4H-carborundum, zinc replacing carbon (Zn_C), 4H polytype, hexagonal carbon site, q = +1, 3 unpaired spins, without phonon-carrier scattering, orientation-averaged; PBEsol (partly with r2SCAN force constants) + T-matrix and Boltzmann transport (remark: the same calculation in r2SCAN missed its lab check on dopants that give free carriers; the defect's scattering is probably a little low; leaves out scattering by the defect's spin or reorientation; from a small supercell, whose images affect the defect strongly); lattice thermal conductivity at room temperature for a defect concentration of 1 × 10¹⁷ cm⁻³ 420 W/mK; κL at room temperature with 1 × 10¹⁸ defects/cm³ 391 W/mK; kL (300 K, defect conc. 1e19 cm⁻³) 304 W/mK; lattice contribution to the thermal conductivity at room temperature with 1 × 10²⁰ defects per cm³ 157 W/mK